Calculated properties

Compound, Symmetry, Case, Method, Density of states within about 0.4 eV of the Fermi energy [states/eV per atom]
Ta2NbVC2, P3m1, 1:1 superlattice, GGA-PBEsol, 0.462
TaNbCN, P3m1, -, DFT-LDA, 0.495
SnSb, P6/mmm, 3:3 superlattice, TPSS, 0.543
InAlPBi, P3m1, -, r2SCAN meta-GGA, 0.211